Within DD-r²SCANH, BeP2O6 (beryllium metaphosphate) (space group P43212) is found to have a bandgap difference (lowest direct − fundamental, DD-r2SCANH) of 0.00 eV.
BiAlTeO6 (space group P312) was studied in DD-r²SCANH with spin-orbit coupling, where its bandgap difference (lowest direct − fundamental, DD-r2SCANH) equals 0.04 eV.
NaBa2NpO6 (space group Fm-3m) was studied in DD-r²SCANH with spin-orbit coupling, where its bandgap difference (lowest direct − fundamental, DD-r2SCANH) equals 0.00 eV.
Sr2Ga2B2O5(BO3)2 (space group P-1) was studied in DD-r²SCANH with spin-orbit coupling, where its bandgap difference (lowest direct − fundamental, DD-r2SCANH) equals 0.16 eV.
LaO6SbTi (space group P312) was studied in DD-r²SCANH with spin-orbit coupling, where its bandgap difference (lowest direct − fundamental, DD-r2SCANH) equals 0.14 eV.
Within DD-r²SCANH with spin-orbit coupling, betaII-lithium zinc silicate is found to have a bandgap difference (lowest direct − fundamental, DD-r2SCANH) of 0.04 eV.
BrLaSe (space group P4/nmm) was studied in DD-r²SCANH with spin-orbit coupling, where its bandgap difference (lowest direct − fundamental, DD-r2SCANH) equals 0.16 eV.
Within DD-r²SCANH, AlPO4 (aluminium phosphate) (space group I-4) is found to have a bandgap difference (lowest direct − fundamental, DD-r2SCANH) of 0.00 eV.
Ba2ClCuO2 (space group R3m) was studied in DD-r²SCANH with spin-orbit coupling, where its bandgap difference (lowest direct − fundamental, DD-r2SCANH) equals 0.03 eV.
Within DD-r²SCANH with spin-orbit coupling, NbTeBr3 (space group P2/c) is found to have a bandgap difference (lowest direct − fundamental, DD-r2SCANH) of 0.12 eV.
Within DD-r²SCANH with spin-orbit coupling, pyrite-type platinum diphosphide is found to have a bandgap difference (lowest direct − fundamental, DD-r2SCANH) of 0.39 eV.
Within DD-r²SCANH with spin-orbit coupling, kyawthuite (bismuth antimonate) (space group C2/c) is found to have a bandgap difference (lowest direct − fundamental, DD-r2SCANH) of 0.20 eV.
Within DD-r²SCANH with spin-orbit coupling, Rb2AlF5 (rubidium pentafluoroaluminate) (space group P4/mmm) is found to have a bandgap difference (lowest direct − fundamental, DD-r2SCANH) of 0.06 eV.
Within DD-r²SCANH with spin-orbit coupling, wurtzite InP (space group P63mc) is found to have a bandgap difference (lowest direct − fundamental, DD-r2SCANH) of 0.00 eV.
Within DD-r²SCANH with spin-orbit coupling, BrGaSe (space group P3m1) is found to have a bandgap difference (lowest direct − fundamental, DD-r2SCANH) of 0.00 eV.
Within DD-r²SCANH, β-lithium orthothiophosphate is found to have a bandgap difference (lowest direct − fundamental, DD-r2SCANH) of 0.10 eV.
Within DD-r²SCANH with spin-orbit coupling, BLiSe2 (space group I-42d) is found to have a bandgap difference (lowest direct − fundamental, DD-r2SCANH) of 0.00 eV.
Within DD-r²SCANH with spin-orbit coupling, monoclinic yttrium niobate is found to have a bandgap difference (lowest direct − fundamental, DD-r2SCANH) of 0.16 eV.
Within DD-r²SCANH with spin-orbit coupling, S2SeZr (space group P21/m) is found to have a bandgap difference (lowest direct − fundamental, DD-r2SCANH) of 0.06 eV.
Within DD-r²SCANH with spin-orbit coupling, BrF4Rb2Y (space group P4/mmm) is found to have a bandgap difference (lowest direct − fundamental, DD-r2SCANH) of 0.00 eV.
Ce4O9Sr (space group I-4) was studied in DD-r²SCANH with spin-orbit coupling, where its bandgap difference (lowest direct − fundamental, DD-r2SCANH) equals 0.00 eV.
Within DD-r²SCANH with spin-orbit coupling, BaSeO3 (barium selenite) (space group P21/m) is found to have a bandgap difference (lowest direct − fundamental, DD-r2SCANH) of 0.00 eV.
Within DD-r²SCANH with spin-orbit coupling, Ca2WPN5 (space group Cc) is found to have a bandgap difference (lowest direct − fundamental, DD-r2SCANH) of 0.17 eV.
Within DD-r²SCANH with spin-orbit coupling, Ba2Be2HfO6 (space group Immm) is found to have a bandgap difference (lowest direct − fundamental, DD-r2SCANH) of 0.00 eV.
BaSeS (space group Cc) was studied in DD-r²SCANH with spin-orbit coupling, where its bandgap difference (lowest direct − fundamental, DD-r2SCANH) equals 0.04 eV.
M'-lutetium tantalate (space group P2/c) was studied in DD-r²SCANH with spin-orbit coupling, where its bandgap difference (lowest direct − fundamental, DD-r2SCANH) equals 0.32 eV.
Br4CaCs2 (space group I4/mmm) was studied in DD-r²SCANH with spin-orbit coupling, where its bandgap difference (lowest direct − fundamental, DD-r2SCANH) equals 0.01 eV.
Within DD-r²SCANH with spin-orbit coupling, KSbF6 (potassium hexafluoroantimonate(V)) (space group Ccce) is found to have a bandgap difference (lowest direct − fundamental, DD-r2SCANH) of 0.02 eV.
Cl2O5Sc2Sr3 (space group I4/mmm) was studied in DD-r²SCANH with spin-orbit coupling, where its bandgap difference (lowest direct − fundamental, DD-r2SCANH) equals 0.28 eV.
RbBaAlF6 (space group P63mc) was studied in DD-r²SCANH with spin-orbit coupling, where its bandgap difference (lowest direct − fundamental, DD-r2SCANH) equals 0.00 eV.
β-Li3PO4 (space group Pmn21) was studied in DD-r²SCANH, where its bandgap difference (lowest direct − fundamental, DD-r2SCANH) equals 0.13 eV.
Br4Tl2Zn (space group P42/mcm) was studied in DD-r²SCANH with spin-orbit coupling, where its bandgap difference (lowest direct − fundamental, DD-r2SCANH) equals 0.20 eV.